Computed values

Calculations on a vacuum-separated Hf0.5Zr0.5O2 (001) slab containing 6 cation planes and constructed from the antipolar orthorhombic structure (space group Pbca) (indexed with a = 10.0 Å, b = 5.2 Å, c = 5.1 Å, Hf and Zr on alternating planes, each surface with 2 NH in place of O per 53 Å²) with r²SCAN on r²SCAN+rVV10 geometries (remark: not checked against measurements; the bare film is only metastable) yield a formation energy per NH replacing one O of the pristine slab, using NH3 and producing H2O (negative if favorable) of 1.140 eV.

Calculations on an O atom (bonded to 1 N at 1.45 Å, 1 Ga at 1.97 Å and 1 In at 2.13 Å; bonded to the added N; 1.6 Å into the amorphous InGaZnO4 from the interface) at an O vacancy with added N (charge +1; 2.2 Å into the amorphous InGaZnO4 from the interface) in a stack of amorphous SiO2 on an amorphous InGaZnO4 substrate (structural model 2) with HSE06 ΔSCF (remark: atoms' shifts narrowly missed their lab check; one small model of the interface; includes a wider rearrangement of the stack; atoms move off their sites) yield an O 1s binding energy shift relative to the average inside the defect-free amorphous InGaZnO4 of 1.40 eV.

With r²SCAN ΔSCF, we obtain for the O_P–Mg_In pair in zinc blende InP (F-43m) (charge 0, atom: Mg with 1 O at 2.09 Å and 3 P at 2.57 Å, part of the defect) (remark: such values missed their lab check, which had only other elements; one k-point can split like atoms by about 0.3 eV; the frozen core may make Mg's shifts 10 to 20% too large) a Mg 2p core-level shift with respect to Mg_In in the -1 charge state of 1.05 eV, a Mg 2p BE shift due to initial-state effects, relative to the Mg-on-In defect at q = -1 of 0.87 eV and a core-hole screening contribution to the Mg 2p binding-energy shift with respect to substitutional Mg_In with charge -1 of 0.18 eV.

With HSE06, we obtain for Ca on Hf's site next to a vacancy of O in monoclinic HfO2 (P21/c) (in its lowest form at each charge) (remark: the supercell may bias an open shell's anisotropy; its two charges lie on unlike sites or axes; not checked against measurements) a defect level E(0/-1) − E_v, hydrostatic strain with ΔV/V₀ = -1.5% of 4.319 eV, a defect level E(0/-1) − E_v, hydrostatic strain with ΔV/V₀ = +1.5% of 4.311 eV, an ε(0/-1) − E_VBM at -2% biaxial (001) strain of 4.350 eV, an ε(0/-1) − E_VBM at +2% biaxial (001) strain of 4.316 eV, a (0/-1) charge transition level above the VBM at -1% strain under uniaxial stress along [100] of 4.348 eV and a (0/-1) charge transition level above the VBM at +1% strain under uniaxial stress along [100] of 4.271 eV.